[r2SCAN] sigma-9 (114)[1-10] symmetric tilt grain boundary in bcc W containing Al, substituting on the most compressed W site, one solute atom per 0.85 nm² (remark: this method missed its lab check): segregation energy from a substitutional site in bulk W (negative if bound) = -0.74 eV